Simulation summary

Bi2PdNi in P-3m1 / r2SCAN meta-GGA / ΔH_f: -0.13 eV atom⁻¹
Mo2Ni in I4/mmm / r2SCAN meta-GGA / electronic DOS at the Fermi energy: 0.79 per eV per atom
U2MnK3Se6 in C2/m / r²SCAN+rVV10 / avg. Bader charge (K): 0.79 e / avg. Bader charge (Mn): 1.21 e / avg. Bader charge (U): 1.92 e / avg. Bader charge (Se): -1.24 e
AlZn2Hf2 in P4/mbm / r2SCAN meta-GGA / mean atomic volume: 17.5 Å^3/atom
PuInNiO6 in P-31c / r²SCAN+U / plutonium 6d occupation number per atom: 1.6 / occupied Pu 6d band center relative to the valence band maximum: -3.88 eV / plutonium 5f occupation number per atom: 4.7 / occupied Pu 5f band center relative to the valence band maximum: -2.08 eV / oxygen 2p occupation number per atom: 4.6 / occupied O 2p band center relative to the valence band maximum: -2.50 eV
Mn3Rb2Br8 in R-3m / r²SCAN+U+rVV10 / calculated min. direct gap: 3.50 eV
C20H10Cl2N2 in C2/c / r²SCAN+rVV10 shifted to the HSE06 gap / refractive index in the long-wavelength limit: 2.06 / optical dielectric constant: 4.23 / index of refraction at 589 nm: 2.26 / Δn(λ → ∞): 0.866 / Δn at 589 nm: 1.179 / direct optical absorption onset E_onset at 1 μm⁻¹: 2.40 eV
Zn2RhBa in R3m / r2SCAN meta-GGA / small-sphere absorption in water over the 400–700 nm range: 22 μm²/μm³ / small-sphere absorption in water over the 700–1350 nm range: 6.8 μm²/μm³
AlPS4 in C2/m / r²SCAN+rVV10 shifted to the HSE06 gap / 589 nm index of refraction with vibration direction nearly normal to (001): 2.31 / refractive index for 589 nm light polarised parallel to the b-axis: 2.51 / refractive index for 589 nm light polarised at an angle of 7° to the a-axis: 2.61
C20H10ClN5OS in P-1 / r²SCAN+rVV10 / mean atomic volume: 11.0 Å^3/atom
MoW2S6 in P-6m2 / r²SCAN+rVV10 shifted to the HSE06 gap / ordinary refractive index at 589 nm: 4.40 / n (E ∥ c, λ = 589 nm): 2.96
AlMgKSb2 in C2/m / r²SCAN+rVV10 / potassium 3p occupation number per atom: 6.0 / occupied K 3p band center relative to the valence band maximum: -14.59 eV / aluminum 3p occupation number per atom: 2.0 / antimony 5s occupation number per atom: 1.6 / occupied Sb 5s band center relative to the valence band maximum: -8.85 eV / antimony 5p occupation number per atom: 4.3
Rh3YP in I4mm / r2SCAN meta-GGA / interband ε_2 at 0.5 eV: 48 / interband ε_2 at 0.75 eV: 57 / interband ε_2 at 1 eV: 42 / interband ε_2 at 1.25 eV: 41 / interband ε_2 at 1.5 eV: 32 / interband ε_2 at 2 eV: 22
Y2Ga2Te in R-3m / r2SCAN meta-GGA / small-sphere absorption in water over the 400–700 nm range: 14 μm²/μm³ / small-sphere absorption in water over the 700–1350 nm range: 4.7 μm²/μm³
MnTl2Br4Cl in P4/mmm / r²SCAN+U+rVV10 / mean atomic volume: 31.1 Å^3/atom
spinel MgLu2S4 / GW (G0W0@r²SCAN) / calculated min. direct gap: 3.69 eV / quasiparticle residue at the top of the valence band: 0.78 / CBM quasiparticle weight Z: 0.81 / calculated E_g^SOC: 3.65 eV / calculated minimum direct band gap with spin-orbit coupling: 3.65 eV